[r2SCAN on r2SCAN+rVV10 geometries] unsupported 2-cation-layer Hf₀.₅Zr₀.₅O₂ (110) slab cleaved from the centrosymmetric orthorhombic Pbcn phase, indexed with a = 5.0 Å, b = 5.7 Å, c = 5.2 Å, alternating Hf/Zr layers, no adsorbates (remark: not checked against measurements): bulk energy of the parent phase with respect to monoclinic P21/c bulk = 107.5 meV per cation
[HSE06 on r2SCAN+rVV10 geometries] free-standing HfO₂ slab (parent phase: cubic Fm-3m, orientation: (110), cation layers: 8), without adsorbed species (remark: not checked against measurements): bulk energy of the parent phase with respect to monoclinic P21/c bulk = 237.2 meV per cation
[one-shot HSE06 on r2SCAN+rVV10 orbitals and geometries] freestanding ZrO₂ membrane with (101) faces and 6 cation layers, derived from the polar oIII polymorph (Pca2_1), bulk polarization along c, pristine surfaces (remark: not checked against measurements): bulk energy of the parent phase with respect to monoclinic P21/c bulk = 62.4 meV per cation